Formula & Symmetry & Case & Theory & ΔE$_{sub}$ [eV] \\
\hline
tantalum disilicide & P3$_{2}$12, trigonal & palladium at the silicon position, on 1 of 18 sublattice sites & SevenNet-0 (machine-learned potential) & 0.64 \\